DFT results

## monoclinic CsMn2FeSe4 [No. 3]
r2SCAN meta-GGA results
formation energy per atom: -1.0 eV per atom

## triclinic (NO2)CoNF4 [No. 2]
r2SCAN+U+rVV10 results
formation energy per atom: -1.2 eV per atom

## monoclinic RbSm5Te8 [No. 12]
DFT (PBE) results
formation energy per atom: -1.4 eV per atom

## monoclinic CuFeGaO4 [No. 15]
r2SCAN meta-GGA results
formation energy per atom: -1.5 eV per atom

## tetragonal Ca2NiO2Cl2 [No. 139]
r2SCAN+U+rVV10 results
formation energy per atom: -2.4 eV per atom

## monoclinic AgVO3 [No. 15]
r2SCAN meta-GGA results
formation energy per atom: -1.8 eV per atom

## hexagonal Cs3Se2Cl [No. 189]
HSEsol results
formation energy per atom: -1.4 eV per atom

## hexagonal KLiSiF6 [No. 186]
r2SCAN0 results
formation energy per atom: -3.5 eV per atom

## triclinic Fe(OH)Cl2·H2O [No. 1]
r2SCAN+rVV10 results
formation energy per atom: -1.2 eV per atom

## PbGe2O6 [P-31m]
DFT (PBEsol) results
formation energy per atom: -1.5 eV per atom

## triclinic Pb5O2F6 [No. 1]
DFT (PBE) results
formation energy per atom: -1.9 eV per atom

## Li2SiF6 [P-31m]
HSE06 hybrid DFT results
formation energy per atom: -3.2 eV per atom
measured: Li2SiF6 (P321): formation enthalpy -704.4 kcal/mol (298 K)

## hexagonal Li2CdAs2 [No. 186]
r2SCAN+rVV10 results
formation energy per atom: -0.4 eV per atom

## rhombohedral NaSbTe2 [No. 166]
r2SCAN+D3 results
formation energy per atom: -0.5 eV per atom

## CaGaGe [P63/mmc]
DFT (PBEsol) results
formation energy per atom: -0.6 eV per atom

## Sr3Ni [Pnma]
r2SCAN meta-GGA results
formation energy per atom: 0.0 eV per atom

## rhombohedral Li2Y3CuGe3 [No. 160]
r2SCAN meta-GGA results
formation energy per atom: -0.7 eV per atom

## Cs2GeO3 [Cmc21]
DFT (PBE) results
formation energy per atom: -1.7 eV per atom

## Fe3Ni3Al2Si12 [Imm2]
r2SCAN meta-GGA results
formation energy per atom: -0.2 eV per atom

## Li3Ce2Hg9 [P-4m2]
DFT (PBE) results
formation energy per atom: -0.3 eV per atom

## YOsBe [P4/nmm], no spin
DFT (PBE) results
formation energy per atom: -0.2 eV per atom

## LiZnSbO4 [Imma]
r2SCAN meta-GGA results
formation energy per atom: -1.8 eV per atom

## beta-NaBH4 [No. 137]
r2SCAN meta-GGA results
formation energy per atom: -0.4 eV per atom
measured: NaBH4 (Fm-3m): formation enthalpy -188.6 kJ/mol (298 K)

## Li5ON [R-3m]
r2SCAN meta-GGA results
formation energy per atom: -1.1 eV per atom